## hydroxylated monoclinic HfO2(-111) surface (2.3 terminal OH/nm², 2.3 bridging OH/nm²), C atom (bonded to O and 3 C; one of 4 alike) of intact adsorbed Hf(OtBu)4, areal coverage of 0.57 per square nanometer
r²SCAN+rVV10 results
bond length d(C-O): 1.48 Å
min. C-C bond distance: 1.52 Å
largest bonded C–C distance: 1.54 Å
vertical distance above the highest heavy atom of the adsorbate-free surface: 1.6 Å

## diamond-cubic Ge (space group Fd-3m), platinum at a substitutional site, most stable geometry for each charge state
DFT-r2SCAN results
remark: the spin is unsure
lowest eigenvalue of the elastic dipole tensor in charge state -1, with the Fermi level at the VBM (positive for lattice expansion): -5.9 eV
middle eigenvalue of the elastic dipole tensor, charge state -1, E_F at the valence band maximum (positive for lattice expansion): -1.1 eV
largest principal elastic dipole component, q = -1, Fermi level referenced to and set at the VBM (positive sign for lattice dilation): 7.3 eV

## θ-Al2O3 (space group C2/m), migration of the gold interstitial, path: the lowest for long-range travel along one line, charge +1
DFT-HSE06 results
remark: a rival form or path lies close; not checked against measurements
lowest principal component of the activation elastic dipole tensor, transition state minus the orientation average of the ground state (positive if the crystal expands): -4.4 eV
ΔP_2 (ΔP_1 ≤ ΔP_2 ≤ ΔP_3), principal values of the saddle-point elastic dipole minus the orientation-averaged ground-state dipole, positive = expansive: 1.6 eV
highest principal value of the activation elastic dipole tensor (saddle point minus orientation-averaged ground state, positive for expansion): 7.7 eV

## the reaction Ir(hfac)(CO)2* → Ir(hfac)(CO)* + CO* on Ir(111) precovered with 5.6 NH per nm², 1.61 nm² cell, hfac: hexafluoroacetylacetonate
harmonic transition-state theory on r²SCAN+rVV10//rev-vdW-DF2 results
remark: the same calculation in rev-vdW-DF2 missed its lab check on clean surfaces' barriers; the layer rearranges into a lower form than its reference; the layer has a lower arrangement that the search missed; the barrier may be too high, as the path starts above the reactants' lowest state; counts from the reactant's rearranged layer; the top may be too high, as its layer is in a higher form than the reactant's; the search may have missed a lower arrangement of the layer; may be too fast, as any rise to the separated fragments isn't counted
log10 of the forward rate constant in s⁻¹ at 200 °C: 4.3
log10 of the forward rate constant in s⁻¹ at 300 °C: 5.9
log10 of the forward rate constant in s⁻¹ at 400 °C: 7.0

## breaking of the Sn-O bond in a cluster model of SnO2, SnF3-OSn(OH)3, on reaction with F⁻ in the aqueous phase, 3 added explicit waters, c(etchant) = 1 mol/L, via initial addition of the new group to the metal
PBE0-D3(BJ)/SMD//B3LYP-D4 results
remark: this method missed its lab check; includes the metal's uptake of water; the metal may hold too few waters; forms with a further bridge, which can be much lower, were left out
Gibbs free energy of the reactant complex relative to the separated reactants at 25 °C: -146.3 kJ mol⁻¹
Gibbs free energy difference ΔG at 25 °C of transition state 1 (Sn-F formation accompanied by H transfer) with respect to the sum of the isolated reactants: -103.9 kJ mol⁻¹
ΔG(INT) relative to isolated reactants (bond unbroken, new metal-bound group other than H₂O, T = 25 °C): -181.3 kJ mol⁻¹
ΔG of the product complex vs. separated reactants (25 °C): -151.1 kJ mol⁻¹

## elementary step MoO2F2* → MoOF2* + O* on F-covered Mo(110) with 10.7 preadsorbed F atoms per nm², simulation cell of 1.12 nm² in the surface plane
optB88-vdW//rev-vdW-DF2 results
remark: the same calculation in rev-vdW-DF2 missed its lab check on clean surfaces' barriers; the layer rearranges into a higher form than its reference, and a lower one may exist; the layer has a lower arrangement that the search missed; only an estimate, as no saddle converged
forward barrier E_a,fwd, referenced to the adsorbed reactant: 0.23 eV

## Rh (space group Fm-3m), Mn on Rh's site, 108-site supercell
DFT-r2SCAN results
q_Bader(Mn): 0.89 e
closest Mn-Rh contact: 2.69 Å
off-center displacement of Mn: 0.00 Å
number of nearest neighbors of the Mn atom: 12
V_rel: 0.0 Å3
mean diagonal elastic dipole component (P_11 + P_22 + P_33)/3: 0.1 eV

## bixbyite In2O3 (space group Ia-3), titanium-on-indium substitution next to a nitrogen-on-oxygen substitution, charge +3, C1 symmetry, local vibrational mode: the 2nd highest of 2 found about its light atoms, mainly a stretch of Ti-N
DFT-r2SCAN results
remark: its lab check passed, but had no case like this; may lie within the host's longitudinal optical band
isotopic shift in harmonic frequency on replacing the defect's ¹⁴N with ¹⁵N: -2.6 cm-1
⁴⁸Ti→⁴⁶Ti isotope shift of the harmonic frequency at one Ti atom 1.98 Å from the defect's N: 1.8 cm-1

## amorphous In-Zn oxide (In:Zn = 5:1), O atom (bonded to 4 In; 3.50 Å from the defect) at an O vacancy holding two H (charge +2; as one H on metal and a hydroxyl; the missing O was bonded to 2 In and 1 Zn; nearest metals Zn at 1.8 Å, In at 2.2 Å, In at 2.5 Å, In at 3.4 Å and In at 3.4 Å)
DFT-r2SCAN results
remark: such values missed their lab check; a learned potential made the glass
¹⁷O quadrupolar coupling constant C_Q: 3.68 MHz
asymmetry η_Q of the quadrupole coupling tensor: 0.43

## amorphous SiO2 with 4.1 OH per nm², band of the bend of OH bonded to Hf and Si (mixed with the Si-O stretch of O bonded to Hf and Si; the higher in wavenumber of 2 such; one mode per cell) at the reacting site after the step (O)2HfCl2* + H2O → (O)2HfCl(OH)* + HCl (earlier: HfCl4 binds at O-H and loses Cl as HCl, then the grafted group loses Cl as HCl to another O-H), 1.5 nm² cell
rev-vdW-DF2 results
remark: such values missed their lab check in r2SCAN+rVV10; one small patch, and a learned potential made the glass; the product may have lower forms
ω_harm: 983 cm-1

## Al(CH3)2Cl* dissociation to Al(CH3)2* + Cl* on the Al/Ni termination of NiAl(110), EtCp-precovered at 3.0 nm⁻², simulation cell of 1.64 nm² in the surface plane
r²SCAN+rVV10//rev-vdW-DF2 results
remark: the same calculation in rev-vdW-DF2 missed its lab check on clean surfaces' barriers; getting through the layer probably has a higher barrier; it binds differently on the clean surface; the clean surface's cell may differ in width
ΔΔE_TS (covered − clean, each vs. gas phase): 1.18 eV

## amorphous In-Ga-Zn oxide (In:Ga:Zn = 1:4:1), Ga atom (neighbours O at 1.86, 1.88, 1.94 and 2.17 Å; H at 1.64 Å; nearest metal Ga at 3.00 Å; 1.64 Å from the defect) at an O vacancy holding one H (charge -1; as H on metal; the missing O was bonded to 1 In and 2 Ga; nearest metals In at 1.8 Å, Ga at 1.8 Å, Ga at 2.4 Å, Ga at 3.2 Å and Ga at 3.3 Å)
DFT-r2SCAN results
remark: such values missed their lab check; a learned potential made the glass; metals trap two of the electrons, and in HSE06 such forms are almost never as stable as charge +1
C_Q(⁷¹Ga): -16.1 MHz
asymmetry η_Q of the quadrupole coupling tensor: 0.78

## inward diffusion of Cl at the Si-terminated C49-TiSi2(021) surface, axes a < c < b, 1.2 Cl atoms/nm², from its most stable site on the surface to that up to 2.37 Å deep
BEEF-vdW on rescaled rev-vdW-DF2 geometries results
remark: not checked against measurements; the real surface would probably be partly covered by its own adatoms; the saddle leads to a state with a displaced host atom
overall activation barrier E_a (not ZPE-corrected): 6.89 eV

## cubic Y2O3, germanium-on-yttrium substitution next to an aluminum-on-yttrium substitution, defect charge +1, C1 point symmetry
PBEsol at r²SCAN's lattice results
average distance between the defect Al atom and 2 neighboring O atoms: 1.867 Å

## TaCl5* → TaCl4* + Cl* elementary reaction on Si-terminated TaSi2 ((10-12) facet) with an Cl precoverage of 7.9 per nm², simulation cell of 1.53 nm² in the surface plane
RPBE//rev-vdW-DF2 results
remark: the layer has a lower arrangement that the search missed; the saddle has no imaginary mode on a rigid slab; the surface itself rearranges; counts from the reactant's rearranged layer; the top may be too high, as its layer is in a higher form than the reactant's; may include a further rebuilding of the surface
TS energy vs. gas-phase reactant: 3.61 eV

## zincblende GaAs, sulfur-on-arsenic substitution next to antisite gallium on the arsenic sublattice, charge -1, atom: Ga with 4 Ga at 2.35 to 2.37 Å, part of the defect
HSE06 ΔSCF on r²SCAN geometries results
remark: such values missed their lab check, which had only other elements; one k-point can split like atoms by about 0.3 eV
binding-energy shift of the Ga 2p photoemission peak from its position in the defect-free material: -2.03 eV

## amorphous ZrO2, reaction Zr-O + H2S → Zr-SH + H-O of one molecule with one Zr-O bond, at one 2.04 Å bond picked as typical, with the attacked Zr bonded to 6 O, and the leaving O to 3 Zr at angles of 106° and 142° to the bond, in the product
r²SCAN+rVV10 results
remark: a learned potential made the glass; other bonds change too; the attacked bond doesn't fully break
Bader charge on Zr at the site of attack: 2.64 e
Bader charge on the leaving O atom: -1.35 e
Bader charge of the molecule-derived S: -0.56 e
Bader charge on the transferred H atom: 0.63 e

## gas-phase ion-pair formation e⁻ + CoCl2(OMe2) → CoCl(OMe2)⁺ + Cl⁻ + e⁻
CCSD(T)//ωB97X-D3(BJ) results
remark: not checked against measurements
thermochemical threshold E_th(0 K): 7.42 eV

## V_N–F complex near the Si3N4/polar GaN interface, d = 1.4 Å into GaN, interface 1: Ga-polar GaN(0001)/Si3N4
TASK results
remark: one site in one model; the same calculation in HSE06 missed its lab check
(+2/0) charge transition level above the VBM of GaN: 2.34 eV

## a single Cl adatom on bare Si(100), with buckled dimers (p(2×2))
transition-state theory on r²SCAN+rVV10 results
remark: this method missed its lab check on barriers
site-to-site jump frequency per path along the easiest direction at 25 °C: 1.2e-09 s⁻¹
site-to-site jump frequency per path along the easiest direction at 100 °C: 2.4e-05 s⁻¹
site-to-site jump frequency per path along the easiest direction at 250 °C: 2.0 s⁻¹
site-to-site jump frequency per path along the easiest direction at 400 °C: 1100 s⁻¹

## amorphous Si3N4 with NH2 and NH surface densities of 4.3 and 4.3 nm⁻², etch step (*N)2SiF2 + HF(g) + NH3(g) → (*N)SiF3 + *NH + NH3(g) (HF breaking the Si-N back bond, with NH3 as the proton's relay; once the site has reacted with 1 HF), attack on the 1.71 Å bond of the Si with pre-reaction bonds to F (1.59, 1.60 Å) and N (1.71, 1.73 Å), in a cell of 1.16 nm²
rev-vdW-DF2//r²SCAN+rVV10 results
remark: not checked against measurements; a better way to the gas may need less; its edge-sharing tetrahedra may be unusually reactive; one patch of a glass that a learned potential made; one site of one small amorphous model; the surface is metastable, as it has a lower form
desorption energy of the gas-phase product: 0.27 eV

## Os2Al3 (space group I4/mmm), unsupported (001) film with a thickness of 1.42 nm, made, 10 atomic layers thick, terminated on each side by Al 1.26 Å above the next Os plane before relaxation, current in the [110] direction at 300 K
RPBE on rescaled r²SCAN geometries results
remark: not checked against measurements
ballistic Landauer conductance per unit width at μ − E_F = -0.2 eV: 12.2 G₀/nm
ballistic Landauer conductance per unit width at μ − E_F = -0.1 eV: 10.2 G₀/nm
ballistic Landauer conductance per unit width at μ − E_F = +0.1 eV: 8.23 G₀/nm
ballistic Landauer conductance per unit width at μ − E_F = +0.2 eV: 7.63 G₀/nm

## V_O near the nitrided SiO2/polar-face 4H-SiC interface, 0.4 Å into the amorphous SiO2 from interface 1, the Si face, (0001), of 4H-SiC against nitrided SiO2, total charge 0, reaction: Si-Si + NH3 → Si-NH2 + H-Si
HISS results
remark: one path at one site in one model; an end point may not be fully relaxed; may include a change elsewhere in the stack; more than one step, with one saddle converged; the path dips below its start; not checked against measurements
forward activation energy: 0.65 eV

## the aqueous equilibrium [Ba(H2O)9]²⁺ + H2PO4⁻ ⇌ [Ba(H2PO4)(H2O)8]⁺ + H2O, ligand, in any protonation state: phosphate
r²SCAN-D4/SMD//B3LYP-D4 with no outer waters results
remark: the same calculation in ωB97M-V/SMD missed its lab check; the method's mean absolute error on like measurements is 10.1 log units
lg K for complex formation at 25 °C: -0.1

## 3C-SiC, gold-on-silicon substitution, 3C polytype, charge +1, spin 1, about C1 symmetry, nucleus: C with 4 Si at 1.88 to 1.89 Å, 5.48 Å from the atom with the most spin, mean of 2 alike
r²SCAN on HSE06 geometries results
remark: the ground state is unsure; in a test radical the isotropic part was over 25% off the all-electron value
¹³C isotropic hyperfine parameter a_iso: 8.75 MHz
¹³C anisotropic hyperfine parameter b (A∥ = a + 2b): 2.25 MHz

## Fe(CO)3(PF3) → Fe(CO)3 + PF3 (gas phase)
B2GP-PLYP-D3(BJ)//ωB97X-D3(BJ) results
remark: not checked against measurements; a ground state's spin is unsure; spin-contaminated
bond dissociation energy (BDE) at 0 K: 1.85 eV

## formation of SiN(CH3)2* and H* from adsorbed SiHN(CH3)2 on (010)-oriented ScSi with Sc/Si surface termination (Miller indices for c < a < b)
rev-vdW-DF2 results
remark: this method missed its lab check
forward barrier E_a,fwd, referenced to the adsorbed reactant: 0.40 eV

## ordered Ga0.5Al0.5Sb (space group P-4m2), potassium at an interstitial site, chemically ordered alloy
DD-RSH-CAM results
remark: a lower state may be missing; this method missed its lab check
highest thermodynamically stable charge state: 1 e
lowest value of q among the stable charge states: 0.00 e

## amorphous InGaO_x (In/Ga = 2/1), O atom (bonded to 3 In; 3.12 Å from the defect) at an O vacancy (charge +2; the missing O was bonded to 2 In and 1 Ga; nearest metals Ga at 2.6 Å, In at 2.6 Å, In at 2.8 Å, In at 3.2 Å and In at 3.4 Å)
DFT-r2SCAN results
remark: such values missed their lab check; a learned potential made the glass; includes a lasting rearrangement of the glass
¹⁷O quadrupolar coupling constant C_Q: 5.86 MHz
asymmetry η_Q of the quadrupole coupling tensor: 0.07

## amorphous InZnO_x (In/Zn = 1/1), O atom (bonded to 3 In; to 3 In and 1 Zn without the defect; 2.59 Å from the defect) at an O vacancy (charge +2; the missing O was bonded to 1 In and 2 Zn; nearest metals Zn at 2.1 Å, Zn at 2.1 Å, In at 2.5 Å, In at 3.4 Å and Zn at 3.5 Å)
LAK on r²SCAN geometries results
remark: such values missed their lab check; a learned potential made the glass
¹⁷O quadrupolar coupling constant C_Q: 5.20 MHz

## gaseous PtBr2, name: platinum dibromide
binary-encounter-Bethe (BEB) theory on G0W0 levels//ωB97X-D3(BJ) results
remark: not checked against measurements
total cross section for ionization by electron impact at 12 eV: 0.701 Å²
total cross section for ionization by electron impact at 15 eV: 3.18 Å²
total cross section for ionization by electron impact at 20 eV: 6.88 Å²
total cross section for ionization by electron impact at 30 eV: 11.3 Å²
total cross section for ionization by electron impact at 50 eV: 14.4 Å²
total cross section for ionization by electron impact at 70 eV: 14.7 Å²

## MgO (space group Fm-3m), platinum-on-magnesium substitution, charge -1, spin 1/2, about D4h symmetry, nucleus: O with 5 Mg at 1.89 to 2.08 Å, 2.45 Å from the atom with the most spin, mean of 2 alike
PBEsol on HSE06 geometries results
a_iso(¹⁷O): 13.7 MHz
electron–nuclear dipolar coupling constant T for ¹⁷O (A∥ = A_iso + 2T): 0.88 MHz
¹⁷O quadrupole coupling constant: 0.82 MHz
atomic spin population (Voronoi partitioning): -0.012 electrons